DFT results

crystal	symmetry	theory	result
CsOsF6	R-3m	DFT (r2SCAN)	occupation n_5p per Cs atom 6.0; occupied Cs 5p band center relative to the valence band maximum -5.47 eV; occupation n_5d per Os atom 5.0; occupied Os 5d band center relative to the valence band maximum -4.25 eV; occupation n_2p per F atom 5.5; occupied F 2p band center relative to the valence band maximum -3.83 eV
cesium yttrium cadmium sulfide CsYCdS3	#63	r2SCAN+rVV10	conduction-band effective mass along a 0.34 m_e; electron effective mass along b 1.6 m_e; m_e*[001] 1.8 m_e